Computed values

Ga5P2As3 in R3m by DFT (PBEsol) -> formation energy per atom -0.34 eV atom⁻¹
trigonal Ti2Co2NiSi4 in P3m1, No. 156 by SevenNet-l3i5 (machine-learned potential) -> bulk elastic modulus 145 GPa
(100)-oriented orthorhombic GaB2N3 surface in Imm2, No. 44, film thickness 5.4 Å by DFT (PBEsol) -> IP 5.91 eV
orthorhombic Ga in Cmce, No. 64, Mg_Ga, 1/32 substitution by WC (remark: doubtful: it includes the strain energy of another functional's geometry) -> substitutional energy 0.09 eV
InGaTe2 in R-3m by vdW-DF-cx -> volume per atom 28.1 Å³/atom
tetragonal ordered Sr0.5Ca1.5HfSnO6 in P-4, No. 81 by DFT (PBEsol) (remark: doubtful: the cell and its end members may not have kept one structure) -> mixing enthalpy with respect to I4/m Sr2HfSnO6 and I4/m Ca2HfSnO6 2.718 meV atom⁻¹
PdNiSi2 in P21/m, (001) surface, 17.8 Å film by DFT (PBEsol) -> E_vac − EF 4.57 eV
(001)-oriented monoclinic ordered W0.5Mo0.5 surface in P21/m, No. 11, film thickness 10.3 Å by r2SCAN meta-GGA -> electronic density of states near the Fermi level (within about 0.2 eV) 0.679 states/eV per atom
alpha-MoO3 in Pnma, sheet, 1 layer by DFT-LDA -> cleaving energy 0.41 J/m2
(001)-oriented tetragonal TiTa2N3 surface in I4/mmm, No. 139, film thickness 19.5 Å by DFT (PBEsol) -> computed energy band gap 0.00 eV
KNa2AsO4 in I-42m, (100) surface, 11.5 Å film by r2SCAN+D3(BJ)-ATM -> computed minimum direct band gap 3.963 eV
monoclinic ordered LiTa0.5Nb0.5O3 in C2, No. 5 by DFT (PBEsol) -> average distance between Nb and its 6 nearest neighbours 1.986 angstrom, average distance between Ta and its 6 nearest neighbours 1.989 angstrom
α-ZrNI in Pmmn by r2SCAN+D3(BJ) -> computed minimum direct band gap 1.674 eV
(001)-oriented orthorhombic Ti2MoSi6 surface in C222, No. 21, film thickness 19.6 Å by DFT-LDA (remark: doubtful: it includes the strain energy of another functional's geometry) -> surface energy 2.36 J/m2
monoclinic SnSi5C6 in Cm, No. 8 by DFT (PBE) -> electron effective mass 0.28 m_0
Li3Ga2AlO6 in C2/m by DFT (PBE) (remark: doubtful) -> mh* (harmonic average over directions) 1.159 m_0